Calculated properties

compound & system & functional & remark & result \\
\hline
clean Co(0001) single-crystal surface & ordered monolayer of the thiol C11H24S (R-SH → RS* + ½ H2, R = undecyl), grafting density 3.81 molecules/nm², 1 per simulation cell & rev-vdW-DF2 & - & number of gauche defects in the tails 0 per cell; ⟨N_bonds⟩ (molecule–surface) 3 per molecule; average adsorbate–substrate bond length d(S–Co) 2.23 Å \\
unmodified TiN (100) surface & ordered monolayer of the thiol C4H10S (R-SH → RS* + ½ H2, R = butyl), grafting density 3.2 molecules/nm², 2 per simulation cell & rev-vdW-DF2 & - & number of gauche defects in the tails 0 per cell; ⟨N_bonds⟩ (molecule–surface) 2 per molecule; average adsorbate–substrate bond length d(S–Ti) 2.63 Å \\
bare Ta(110) & ordered monolayer of the thiol C4H10S (R-SH → RS* + ½ H2, R = butyl), 5.21 molecules per nm², 2 per cell & rev-vdW-DF2 & - & number of gauche defects in the tails 0 per cell; ⟨N_bonds⟩ (molecule–surface) 3.5 per molecule; average adsorbate–substrate bond length d(S–Ta) 2.52 Å \\
pristine (-111) facet of monoclinic-phase ZrO₂ & ordered monolayer of the alcohol C18H38O (R-OH → RO* + H*, R = octadecyl, H* on a surface anion), grafting density 4.51 molecules/nm², 2 per simulation cell & rev-vdW-DF2 & protons moved, so the layer isn't quite the equation's product & number of gauche defects in the tails 0 per cell; ⟨N_bonds⟩ (molecule–surface) 1 per molecule; average adsorbate–substrate bond length d(O–Zr) 2.26 Å \\
bare W(110) & ordered monolayer of the amine C18H39N (R-NH2 → RNH2*, R = octadecyl), 3.54 molecules per nm², 1 per cell & rev-vdW-DF2 & - & number of gauche defects in the tails 0 per cell; ⟨N_bonds⟩ (molecule–surface) 1 per molecule; bond distance between the adsorbate N and the surface W 2.31 Å \\
Si(111) with a full monolayer of atomic H in atop positions & ordered monolayer of the alkene C6H12 (Si-H* + R-CH=CH2 → Si-CH2CH2R*, R = butyl), grafting density 5.21 molecules/nm², 2 per simulation cell & rev-vdW-DF2 & - & number of gauche defects in the tails 0 per cell; ⟨N_bonds⟩ (molecule–surface) 1 per molecule; average adsorbate–substrate bond length d(C–Si) 1.92 Å \\
bare Cu(100) & ordered monolayer of the phosphonic acid C8H19O3P (R-PO(OH)2 → RPO3* + H2, R = octyl), 4.51 molecules per nm², 2 per cell & rev-vdW-DF2 & - & number of gauche defects in the tails 0 per cell; ⟨N_bonds⟩ (molecule–surface) 4 per molecule; average adsorbate–substrate bond length d(O–Cu) 1.97 Å \\
hydroxylated α-Al2O3(0001), with 15.3 bridging OH per nm² & ordered monolayer of the aminosilane C14H16F17NSi (O-H* + R-SiMe2(NMe2) → O-SiMe2R* + HNMe2, R = 1H,1H,2H,2H-perfluorodecyl), 3.41 molecules per nm², 2 per cell & rev-vdW-DF2 & - & number of gauche defects in the tails 0 per cell; ⟨N_bonds⟩ (molecule–surface) 1 per molecule; average adsorbate–substrate bond length d(Si–O) 1.68 Å \\